Calculated properties

r2SCAN meta-GGA run on amorphous indium gallium oxide (In:Ga = 1:5 in atomic ratio) with interstitial fluorine, total charge -1, fluoride configuration, F forming a 1.99 Å bond to Ga and a 2.20 Å bond to In (remark: a learned potential made the glass) finished: highest harmonic frequency from a partial Hessian of the defect atoms only = 350 1/cm, Bader partial charge on that fluorine = -0.79 e
r2SCAN meta-GGA run on interstitial Cl in amorphous In-Ga-Zn oxide (In:Ga:Zn = 1:3:2), charge -1, as a chloride ion, with Cl bonded to Zn at 2.37 Å, Ga at 2.60 Å, In at 2.89 Å (remark: a learned potential made the glass) finished: highest harmonic frequency from a partial Hessian of the defect atoms only = 252 1/cm, Bader partial charge on that chlorine = -0.69 e
r2SCAN meta-GGA run on O interstitial in amorphous In-Ga-Zn-O (In:Ga:Zn = 1:1:4), charge -2, as an oxide ion, with O bonded to Zn at 1.97 Å, Zn at 2.03 Å, In at 2.20 Å, Zn at 2.29 Å (remark: a learned potential made the glass) finished: highest harmonic frequency from a partial Hessian of the defect atoms only = 510 1/cm, Bader partial charge on that oxygen = -1.27 e
r2SCAN meta-GGA run on F_i in low-density a-InGaZnO4 (ρ = 5.24 g/cm³), total charge -1, fluoride configuration, F forming a 2.00 Å bond to Ga and a 2.13 Å bond to In (remark: a learned potential made the glass) finished: highest harmonic frequency from a partial Hessian of the defect atoms only = 401 1/cm, Bader partial charge on that fluorine = -0.77 e
r2SCAN meta-GGA run on one Cl atom replacing one O atom in amorphous In-Ga oxide (In:Ga atomic ratio 1:2), charge +1, as a chloride ion, with Cl bonded to Ga at 2.32 Å, Ga at 2.35 Å (remark: a learned potential made the glass) finished: highest harmonic frequency from a partial Hessian of the defect atoms only = 351 1/cm, Bader partial charge on that chlorine = -0.67 e
r2SCAN meta-GGA run on amorphous gallium zinc oxide (Ga:Zn = 1:5 in atomic ratio) with interstitial oxygen, charge -2, as an oxide ion, with O bonded to Zn at 1.90 Å, Zn at 1.97 Å, Zn at 1.99 Å (remark: a learned potential made the glass) finished: highest harmonic frequency from a partial Hessian of the defect atoms only = 565 1/cm, Bader partial charge on that oxygen = -1.29 e
r2SCAN meta-GGA run on amorphous indium gallium oxide (In:Ga = 1:1 in atomic ratio) with interstitial fluorine, charge state -1, fluoride ion, F–In bond lengths 2.17, 2.24 and 2.33 Å (remark: a learned potential made the glass) finished: highest harmonic frequency from a partial Hessian of the defect atoms only = 363 1/cm, Bader partial charge on that fluorine = -0.80 e
r2SCAN meta-GGA run on oxygen interstitial (O_i) in amorphous In2O3, charge -2, as an oxide ion, with O bonded to In at 2.02 Å, In at 2.05 Å, In at 2.08 Å (remark: a learned potential made the glass) finished: highest harmonic frequency from a partial Hessian of the defect atoms only = 693 1/cm, Bader partial charge on that oxygen = -1.29 e
r2SCAN meta-GGA run on one F atom replacing one O atom in amorphous In-Zn oxide (In:Zn atomic ratio 1:3), charge -1, as a fluoride ion, with two electrons trapped near it, with F bonded to In at 2.14 Å, In at 2.18 Å, In at 2.20 Å (remark: a learned potential made the glass; in a larger cell the conduction band may take its electrons) finished: highest harmonic frequency from a partial Hessian of the defect atoms only = 420 1/cm, Bader partial charge on that fluorine = -0.79 e
r2SCAN meta-GGA run on N occupying the oxygen site in amorphous 5:1:3 In-Ga-Zn oxide, charge -1, as a nitride ion, with N bonded to Ga at 1.85 Å, Zn at 1.89 Å, Zn at 2.05 Å, In at 2.16 Å (remark: a learned potential made the glass) finished: highest harmonic frequency from a partial Hessian of the defect atoms only = 731 1/cm, Bader partial charge on that nitrogen = -1.58 e
r2SCAN meta-GGA run on O interstitial in amorphous In-Ga-Zn-O (In:Ga:Zn = 2:3:1), charge -2, as an oxide ion, with O bonded to Ga at 1.86 Å, Ga at 1.97 Å, Ga at 2.26 Å, In at 2.34 Å (remark: a learned potential made the glass) finished: highest harmonic frequency from a partial Hessian of the defect atoms only = 616 1/cm, Bader partial charge on that oxygen = -1.32 e
r2SCAN meta-GGA run on Cl interstitial in amorphous In-Ga-Zn-O (In:Ga:Zn = 3:1:1), charge -1, as a chloride ion, with Cl bonded to In at 2.60 Å, In at 2.65 Å, In at 2.85 Å (remark: a learned potential made the glass) finished: highest harmonic frequency from a partial Hessian of the defect atoms only = 238 1/cm, Bader partial charge on that chlorine = -0.69 e